Calculated properties

BiSbSe3, sheet, +2% biaxial strain in its plane by PBE -> ionization energy 5.80 eV
KYHf2O6 [Fm-3m] by PBEsol (remark: doubtful) -> reciprocal of the direction-averaged inverse hole effective mass 1.260 m0
Sr2PbTiO6 [P4mm, tetragonal], uniaxially strained by +1% along [100] by PBE -> computed min. direct gap 1.474 eV
SrCrFeO4 [Cmc2_1, orthorhombic] by PBE+U -> atomic volume 14.8 Å^3/atom
SnTe, sheet by PBEsol (remark: doubtful) -> electron band mass 0.07 m0
TaNbCN [P3m1, trigonal] by PBE -> lattice parameter along the a axis 3.267 Å, lattice parameter c 5.898 Å, calculated density 9.134 g/cm³, avg. NN distance rNN 2.043 Å, minimum distance from C to its nearest neighbors 2.040 Å, maximum distance from C to its first-shell neighbors 2.091 Å
NiO [P4_2/mnm, tetragonal], with the lattice vectors of ZnO by WC -> net magnetization 0.97 μB per atom
B3 BeSe, uniaxially strained by +1% along [110] by GW (G0W0@PBEsol) -> computed E_gap 3.58 eV; vs expt.: unstrained BeSe (F-43m): band gap = 4.2 eV